{"compound": "Nb3S4", "space_group": "P63/m", "measured": "band gap = 0 eV (a metal, no gap)", "method": "HSE06", "theoretical band gap [eV]": 0.00}
{"compound": "TaWMo2", "space_group": "P4/mmm", "system": "neutral Ta vacancy, 32-atom cell", "method": "HSE06", "density of states within about 0.4 eV of the Fermi level [states/eV per atom]": 0.498}